DFT results

| compound | system | functional | remark | initial-state energy (molecule next to the bond) referenced to the free gas and the bare glass [eV] |
|---|---|---|---|---|
| hydrogenated amorphous silicon carbide (SiC:H) with 42% H (modelled as Si40C44H60) | reaction Si-C + H2 → Si-H + H-C of one molecule with one Si-C bond, at one 1.97 Å bond picked for a low transition state, with the attacked Si bonded to 3 C and 1 Si, and the leaving C to 2 H and 2 Si at angles of 103°, 110° and 130° to the bond | rev-vdW-DF2 on r²SCAN+rVV10 geometries | not checked against measurements; the glass is a bond-switching model | 0.79 |